crystal, space group, system, method, remark, result
WNi4Cu, F-43m, -, MACE-MPA-0 (machine-learned potential), -, Voigt–Reuss–Hill shear modulus 108.9 GPa; E_VRH 286.6 GPa; c11 368.6 GPa; c12 205.2 GPa; c44 131.9 GPa; polycrystalline Poisson's ratio ν (Hill average) 0.316
Hf2NbC3, C2/m, -, r2SCAN, -, cell volume per atom 12.0 Å³/atom
Lu3ScS3O4, Amm2, -, HSE06, -, calculated direct band gap 2.901 eV
La2FeAlO6, I4/m, -1.5% biaxial strain in the (001) plane, PBEsol+U, not the ground state, net magnetization 0.50 μB/atom
MnCo2Pb, Fm-3m, -, RPA@PBEsol, doubtful: it includes the strain energy of another functional's geometry, heat of formation 0.16 eV atom⁻¹
Mg2GaPN4, Pmn21, -, r2SCAN+D4+SOC, -, cell volume per atom 10.9 Å³/atom
YMgAl, Imma, -, OFR2, -, density of states within about 0.2 eV of the Fermi energy 0.761 states/eV per atom
AlP, P42/mnm, -, rSCAN, -, cell volume per atom 21.4 Å³/atom
BaSnF6, Cmme, -, r2SCAN, -, cell volume per atom 14.7 Å³/atom
SrPdH4, Immm, -, LDA, doubtful, CBM effective mass 0.43 m_0
wurtzite BP, P63mc, +1% biaxial strain in the (10-10) plane, TM, -, strain energy E_s 3.157 meV/atom; average in-plane stress (tensile positive) 4.468 GPa
SrCa2N2, P-3m1, -, PBEsol+SOC, -, calculated direct band gap 1.806 eV
MgPb2Ge2S5, R3m, -, PBEsol, -, volumetric mass density 5.788 g/cm^3; average nearest-neighbour interatomic distance 2.721 Å; lattice parameter a 3.905 Å; c-axis length 48.50 Å; average distance from the Ge site to its 6 nearest neighbors 2.698 Å
AuLiF6, R-3, -, r2SCAN, -, cell volume per atom 12.1 Å³/atom
ordered Sn0.5Ge0.5O, P4mm, "-4.5% biaxial strain in the (001) plane, other dimensions held", HSE12, -, calculated direct band gap 2.717 eV
ordered Nb0.5Ta1.5Si, Fmm2, -, PET-OMat-S (machine-learned potential), without LO-TO splitting, highest Γ-point phonon frequency 416 1/cm
IrAgTe4, P2/m, at 1 GPa, r2SCAN, without LO-TO splitting, highest Γ-point phonon frequency 186 1/cm
RuO4, C2/c, -, rev-vdW-DF2, -, cell volume per atom 15.3 Å³/atom
NaIrTe2, P-3m1, -, r2SCANh, -, calculated direct band gap 1.595 eV
BaRh3B2, P6/mmm, -, PET-MAD-S 1.6 (machine-learned potential), -, cell volume per atom 14.1 Å³/atom
CaCrOS, Cmc21, -, HISS, -, maximum local spin moment 3.095 Bohr magnetons
ordered Hg0.5Cd0.5Se, P3m1, -, r2SCAN, -, heat of formation -0.50 eV atom⁻¹
SrCaSc2P2O2, Pm, -, PBEsol, -, cell volume per atom 22.0 Å³/atom
Ti2Fe3S4, Cm, -, PET-OMat-S (machine-learned potential), -, Voigt–Reuss–Hill shear modulus 35.39 GPa; E_VRH 91.04 GPa; max. Γ phonon freq. (computed cell) 381.7 1/cm; ΔE_mix vs. I4/m Ti5S4 and I4/m Fe5S4 1.131 meV/atom; polycrystalline Poisson's ratio ν (Hill average) 0.286; isotropic aggregate V_P 4.986 km/s